Computed values

DFT (PBEsol) run on Fe2As2O7 (C2/m) (remark: doubtful) finished: mean NN distance = 1.796 Å, unit-cell edge length b = 8.455 Å
HISS run on BaEu4Cd (P4/mmm) (remark: doubtful: it relaxed to a cell whose proportions differ from the given one's by over 8%) finished: DOS near E_F (about ±0.2 eV) = 0.830 states/eV per atom, spin polarization P close to the Fermi level = 25.22 %, largest local spin magnetic moment μ_spin = 7.361 μ_B
DFT (PBEsol) run on Ta4Hf3NbC4 (P1) finished: DOS near E_F (about ±0.4 eV) = 0.512 states/eV per atom, isotropic shear modulus μ (Hill approximation) = 108.6 GPa, E_VRH = 279.0 GPa, highest zone-center phonon frequency of the computed cell = 680.1 cm⁻¹, mixing enthalpy with respect to C2/m TaNbC and C2/m TaHfC = -1.613 meV per atom, Hill-averaged Poisson ratio = 0.285
DFT (PBEsol) run on Mg5SeTe4 (I-4m2) finished: ε_s = 8
hybrid DFT (HSE06) run on SrCd5O6 (C2/m) finished: formation energy per atom = -1.3 eV/atom
r2SCAN+SOC run on Ta2Ge (I4/mmm) finished: DOS near E_F (about ±0.2 eV) = 0.402 states/eV per atom, average v_F = 5.634 10⁵ m/s
hybrid DFT (HSE06) run on In4AlP4As (Imm2) finished: computed E_gap = 1.5 eV
DFT (r2SCAN) run on SnSi3Ge6 (Cm), [010]–[100] shear strain: +2.25% (remark: without LO-TO splitting) finished: maximum zone-center phonon frequency (no LO-TO splitting) = 400 cm⁻¹
hybrid DFT (HSE06) run on Ta2PdSi2 (Immm) finished: bulk modulus B = 226 GPa
SevenNet-l3i5 (machine-learned potential) run on Ba4SbTe2Br (I4/mmm) (remark: without LO-TO splitting) finished: maximum zone-center phonon frequency (no LO-TO splitting) = 102 cm⁻¹
SevenNet-0 (machine-learned potential) run on SnPb3O6 (R3) finished: formation energy per atom = -1.0 eV/atom
hybrid DFT (HSE06) run on Pd2Cu2InSn (I4mm), +0.8% (110) biaxial strain finished: DOS near E_F (about ±0.2 eV) = 0.291 states/eV per atom, strain energy = 1.440 meV per atom, average in-plane stress (tensile positive) = 1.604 GPa